We ran MACE-MPA-0 (machine-learned potential) on Ti2Co3Ga in R-3m and found that its elastic stiffness c44 is 53.72 GPa, its Hill-averaged Poisson ratio is 0.338, its longitudinal sound speed in the polycrystalline material is 6.052 km s⁻¹, its polycrystalline transverse sound velocity is 2.997 km s⁻¹ and its θD from elastic constants is 426.4 K.